{"formula": "monoclinic hafnium oxide", "case": "Ca(Hf)-H(i) complex, charge 0, spin 1/2, about C1 symmetry, nucleus: O with 2 Hf at 2.07 to 2.12 Å, 1 O at 2.31 Å and 1 Ca at 2.48 Å, with the most spin", "xc": "HSE", "remark": "this charge is never the stable one", "site-projected net spin of p character (PAW sphere) [electrons]": 0.528}